crystal	space group	system	method	remark	result
bare Mo(110)	-	MoO2Cl2 adsorbed on a full inhibitor layer of chlorotrimethylsilane (bound by SiMe3Cl → SiC3H9* + Cl*; 2.0 per nm²), 1.54 nm² cell, gas at 10 Pa	transition-state theory on rev-vdW-DF2//r2SCAN+rVV10	not checked against measurements; the inhibitors move aside, over an unknown barrier; with estimated vibrations	log10 of the equilibrium fractional coverage by the intact molecule at 400 °C, ignoring reactions 0.0
clean (100) surface of TaC	-	etch step HBr(g) → Br (on 1 Ta) + H (on 1 C) (HBr breaking its H-Br bond), 1.29 nm² slab cell	r2SCAN+rVV10	not checked against measurements; no saddle was found	barrier height measured from the initial state of the reaction path 0.00 eV
pair of neutral Ti and V atoms in vacuum	-	most stable electronic state found	scalar-relativistic r2SCAN	-	E(next) − E(lowest) for the electron configurations found at R = 1.2 Å 0.78 eV; E(next) − E(lowest) for the electron configurations found at R = 1.3 Å 0.16 eV; E(next) − E(lowest) for the electron configurations found at R = 1.4 Å 0.31 eV; E(next) − E(lowest) for the electron configurations found at R = 1.5 Å 0.50 eV; E(next) − E(lowest) for the electron configurations found at R = 1.6 Å 0.55 eV; E(next) − E(lowest) for the electron configurations found at R = 1.8 Å 0.49 eV
hydroxylated bixbyite Y$_2$O$_3$(111), OH_br density = 3.1 nm⁻² (br = bridging)	-	reaction O-H* + HfCl4 → O-HfCl3* + HCl (first ligand exchange), in-plane supercell area 1.94 nm²	transition-state theory on HSE06-D3(BJ)//r2SCAN+rVV10	r2SCAN+rVV10 missed its lab check on barriers; a barrierless path may exist; a lower path may exist; the products lie above the transition state; the saddle may be that of another motion	log10[k(100 °C)/s⁻¹], starting from the adsorbed state -7.9; log10[k(200 °C)/s⁻¹], starting from the adsorbed state -3.3; log10[k(300 °C)/s⁻¹], starting from the adsorbed state -0.3; log10[k(400 °C)/s⁻¹], starting from the adsorbed state 1.8
BaTiO$_3$ perovskite with 2 Ga on Ti sites and 1 oxygen vacancy per 8 f.u.	-	most stable configuration found, fully relaxed, P4mm symmetry, pseudocubic a ≤ b ≤ c	PBEsol	not checked against measurements; includes local shifts around the defects	mean polar displacement Δ_Ti along a 0.000 Å; site-averaged Ti polar displacement δ$_b$ 0.000 Å; mean Ti polar displacement along the c axis 0.151 Å
gas-phase dissociative ionization e⁻ + BMe(OEt) → BMe⁺ + OEt + 2 e⁻	-	-	PBE0-D3(BJ)//ωB97X-D3(BJ)	not checked against measurements; a structure keeps a stray imaginary mode	thermochemical reaction threshold ΔE(0 K) 13.31 eV
pristine Ru(0001)	-	reaction MoCl5 → MoCl4* + Cl* at a full inhibitor layer of ethanol (bound by EtOH → C2H5O* + ½ H2; 5.7 per nm²), less one molecule per cell,, in-plane cell area 1.57 nm²	r2SCAN+rVV10	an unconfirmed saddle; the inhibitors move aside, over an unknown barrier	Mo–Cl distance of the forming or breaking bond in the activated complex 3.13 Å; Cl–Ru distance of the forming or breaking bond in the activated complex 2.41 Å
gas-phase reaction Si(NMe2)3(OEt) → Si(NMe2)3(OH) + C2H4	-	-	r2SCAN-D4//PBE0-D3(BJ)	not checked against measurements	enthalpy of reaction at 298 K 64.8 kJ mol⁻¹
clean Si(001)-(2×1) with a top layer of As	-	reaction Al (adatom) + As (top layer) → Al (top layer) + As (adatom) (an adatom's exchange into the top layer), in-plane supercell area 2.36 nm²	HSE06-D3(BJ)//r2SCAN+rVV10	not checked against measurements	reaction energy 0.46 eV
gaseous AsCl2(NHMe)	-	name: dichloro(methylamino)arsine	binary-encounter-Bethe (BEB) theory on Hartree-Fock orbitals with an ωB97M-V threshold	not checked against measurements	total electron-impact ionization cross section Q$_{ion}$(70 eV) 14.6 Å²; total electron-impact ionization cross section Q$_{ion}$(100 eV) 14.0 Å²; total electron-impact ionization cross section Q$_{ion}$(200 eV) 10.9 Å²; total electron-impact ionization cross section Q$_{ion}$(500 eV) 6.30 Å²; total electron-impact ionization cross section Q$_{ion}$(1000 eV) 3.78 Å²
amorphous In-Zn oxide (In:Zn = 2:1)	-	O atom (bonded to 2 In and 2 Zn; 2.95 Å from the defect) at interstitial H (charge -1; as H on metal; nearest metals Zn at 1.7 Å, In at 1.8 Å, Zn at 3.0 Å, In at 3.2 Å and In at 3.3 Å)	r²SCAN	not checked against measurements; a learned potential made the glass; usually not the lowest form at this charge; without the cell's charged background, about 0.2 eV higher per unit of positive charge; with the core hole its sign may differ	initial-state contribution to the O 1s binding energy shift from the average over O atoms in the defect-free film 0.25 eV; defect-induced initial-state shift in the O 1s binding energy of the same atom 0.17 eV
amorphous indium gallium zinc oxide with an atomic ratio of In:Ga:Zn = 2:2:1	-	Zn atom (neighbours O at 1.98, 1.99 and 2.23 Å; H at 1.65 Å; nearest metal Ga at 3.10 Å; 1.65 Å from the defect) at interstitial H (charge -1; as H on metal; nearest metals Zn at 1.6 Å, In at 2.0 Å, In at 3.3 Å, Ga at 3.4 Å and In at 3.6 Å)	r2SCAN ΔSCF	not checked against measurements; a learned potential made the glass; usually not the lowest form at this charge; includes a lasting rearrangement of the glass; without the cell's charged background, about 0.2 eV higher per unit of positive charge	Zn 2p XPS binding energy shift vs. the mean over Zn atoms in the defect-free film 0.29 eV
monoclinic ZrO$_2$	#14	Zn$_{Zr}$, q = -2	PBEsol	-	Zn–O distance (4th nearest O atom) 2.20 Å; Zn–O stretching force constant for the 4th nearest O atom 0.3 eV/Å²; Zn–O distance (5th nearest O atom) 2.32 Å; Zn–O stretching force constant for the 5th nearest O atom -1.2 eV/Å²; Zn–O distance (6th nearest O atom) 2.35 Å; Zn–O stretching force constant for the 6th nearest O atom -1.2 eV/Å²
4H-SiC	P63mc	Cl on C's site next to a vacancy of C, 4H polytype, charge +2, spin 1/2, on the quasi-cubic site of C and the quasi-cubic site of C, about C1 symmetry, nucleus: Si with 4 C at 1.88 to 1.89 Å, 6.25 Å from the atom with the most spin	DD-PBE0 on HSE06 geometries	the isotropic part lacks core polarization	²⁹Si isotropic hyperfine coupling constant -15.5 MHz; axial spin-dipolar term b of the ²⁹Si A-tensor (A∥ = a$_{iso}$ + 2b) -2.36 MHz
wurtzite AlN with Be on 16.7% of the cation sites and Hf on 16.7% of the cation sites	-	stress-free, one quasi-random Al32Be8Hf8N48 cell	r2SCAN+rVV10	-	volume per cation site 21.25 Å3; lattice parameter ratio c/a 1.547; mean internal coordinate u 0.3905
amorphous HfO2 with 6.7 OH per nm²	-	reaction C3H9Si* + H2O → C3H10OSi + H* at a full inhibitor layer of (dimethylamino)trimethylsilane (bound by SiMe3(NMe2) + H* → SiC3H9* + C2H7N; 2.5 per nm²), 1.19 nm² cell	HSE06-D3(BJ)//r2SCAN+rVV10	r2SCAN+rVV10 missed its lab check on layers' densities and losses; a higher saddle may lie on the way; one patch of a glass that a learned potential made	activation barrier relative to the adsorbed state 1.80 eV; saddle-point energy relative to the isolated reactants 0.92 eV
GaSb	#216	glide on (111) with slip vector 1/2[1-10], shuffle set, ε$_{xx}$ = ε$_{yy}$ = −2% with x and y in the slip plane	LDA on r2SCAN geometries	not checked against measurements	γ$_{usf}$ with in-plane atomic positions held fixed and relaxation along the plane normal 837 mJ/m²
amorphous indium gallium zinc oxide with an atomic ratio of In:Ga:Zn = 4:2:3	-	Zn atom (neighbours O at 1.94, 1.94 and 2.01 Å; H at 1.70 Å; nearest metal In at 2.97 Å; 1.7 Å from the defect) at interstitial H (charge -1; as H on metal; nearest metals Zn at 1.7 Å, Zn at 1.8 Å, In at 2.4 Å, In at 3.2 Å and Ga at 3.2 Å)	r2SCAN ΔSCF	not checked against measurements; a learned potential made the glass; usually not the lowest form at this charge; includes a lasting rearrangement of the glass; without the cell's charged background, about 0.2 eV higher per unit of positive charge	Zn 2p XPS binding energy shift vs. the mean over Zn atoms in the defect-free film 0.15 eV
an extra Na atom in amorphous SiO2 of ordinary density, built by bond switching	-	charge 0, mean over cells' lowest sites	r2SCAN+rVV10 on r2SCAN geometries	not checked against measurements; the glass is a bond-switching model; charge or spin leaves the guest in some cells	E$_{sol}$ vs. bulk Na 0.57 eV; insertion energy relative to an isolated Na atom -0.56 eV
Cl-terminated Si(111) (one Cl per top-layer Si atom)	-	In atom (in C2H6In; bonded to 2 C, and to Cl of the surface) of reacted InMe3 (split into C2H6ClIn (with Cl from the slab, with no bond to the surface) and CH3 (on Si)), surface concentration Γ = 0.87 nm⁻²	PBEsol ΔSCF on r2SCAN+rVV10 geometries	not checked against measurements; other products may be lower	In 3d5/2 chemical shift with respect to In bonded to 3 C in trimethylindium (TMI) vapor -0.38 eV
ZrO$_2$ (polar orthorhombic Pca2₁) doped with Sc on 6.25% of the cation sublattice and charge-balanced by vacancies on 1.56% of O sites	-	(001) film, equibiaxial strain +3%, one SQS realization, cell contents Zr$_{30}$Sc$_2$O$_{63}$	r2SCAN+rVV10	-	ρ 5.625 g/cc; effective polar phonon wavenumber 273 cm⁻¹
amorphous In-Zn oxide (In:Zn = 1:3)	-	In atom (bonded to 4 O and 1 H; to 5 O without the defect; 1.94 Å from the defect) at an O vacancy holding one H (charge -1; as H on metal; the missing O was bonded to 1 In and 3 Zn; nearest metals Zn at 1.9 Å, Zn at 2.0 Å, Zn at 2.1 Å, In at 2.1 Å and Zn at 3.0 Å)	r²SCAN	such values missed their lab check, which had only other elements; a learned potential made the glass; it may ionize in a larger cell; metals trap two of the electrons, and in HSE06 such forms are almost never as stable as charge +1	¹¹⁵In quadrupolar coupling constant C_Q -132 MHz; electric-field-gradient (EFG) asymmetry η 0.14
an isolated pair of neutral Ne and Sc atoms	-	lowest electronic state found	scalar-relativistic r2SCAN	-	HOMO energy at 2.6 Å -3.52 eV; HOMO energy at 2.8 Å -3.57 eV; HOMO energy at 3 Å -3.61 eV; HOMO energy at 3.25 Å -3.64 eV
gaseous HCS⁺	-	singlet, cation of: thioformyl radical	ωB97X-D3(BJ)	-	zero-point vibrational energy 0.402 eV
Al	Fm-3m	Os on Al's site	LAK + defect scattering theory	-	residual resistivity increase per at.% of defects, dilute limit 6.69 μΩ cm per at.%
Cu/Ru/Cu via interface, fcc Cu(111) on both sides, with 2 atomic planes of hcp Ru(0001)	-	written from the bottom layer up, lattice-matched with 13:12:13 surface cells, strains up to 1.8%, close-packed rows misoriented by 16° at the lower interface and 16° at the upper, upper lead in the same crystal orientation as the lower	r2SCAN + Landauer transport	this method missed its lab check on sharp joins of pure metals; an idealized interface	ASR (area-specific resistance) 0.474 fΩ m²; average probability of electron reflection 34.5 %; area-normalized Landauer conductance 0.7282 ×10¹⁵ S/m²
ordered Sc$_{0.125}$Al$_{0.875}$N	#8	P$_{i}$, ordered alloy	r²SCAN	this charge state isn't settled	nearest-neighbor P-N distance (charge state +3) 1.67 Å; nearest-neighbor P-N distance (charge state 0) 1.66 Å; nearest-neighbor P-N distance (charge state -1) 1.66 Å
gas-phase WOF$_2$ fragmenting into WF$_2$ and atomic oxygen	-	-	CCSD(T)//ωB97X-D3(BJ)	not checked against measurements; a ground state's spin is unsure	bond cleavage energy at 0 K 7.52 eV
gaseous Fe(acac)3	-	acac: acetylacetonato	r2SCAN-D4//PBE0-D3(BJ)	a ground state's spin is unsure	energy of the doublet relative to the sextet 13.4 kJ/mol; energy of the quartet relative to the sextet 54.9 kJ/mol
gas-phase reaction AuCl(PF3) → AuCl + PF3	-	-	PBE0-D3(BJ)	-	initial-state Au-P bond length for the ligand that is lost 2.162 Å; sum of Wiberg-Mayer bond orders to the leaving ligand 0.73; relaxed force constant of the bond that breaks 275 N/m; Bader fragment charge of the leaving ligand before dissociation 0.30 e; D$_e$ (frozen fragment geometries) 238 kJ mol⁻¹
reaction RuO4* → RuO3* + O* on Al-terminated RuAl(100) precovered with 2.8 CH3 per nm²	-	slab cell with a surface area of 1.07 nm²	r2SCAN+rVV10//rev-vdW-DF2	the same calculation in rev-vdW-DF2 missed its lab check on clean surfaces' barriers; the barrier may be too high, as the path starts above the reactants' lowest state	transition-state level on the energy profile, with the gas-phase reactant as zero -7.32 eV; E$_{TS}$(covered) − E$_{TS}$(clean), both relative to the gas phase 0.19 eV
coherent epitaxial Cu layer on clean MgO(100)	-	3 ML	r2SCAN+rVV10	-	electronic work function (EWF) 4.69 eV; min. distance, first deposited layer to substrate oxygen atoms 2.13 Å; Bader charge per atom in the first layer 0.00 e; magnitude of the Hirshfeld spin moment per top-layer atom 0.00 Bohr magnetons; d-band center of the top layer relative to the Fermi level -2.21 eV